Computed values

We ran r2SCAN+rVV10 on free-standing pristine monolayer 1H-WS2 and found that its in-plane lattice constant is 3.175 Å.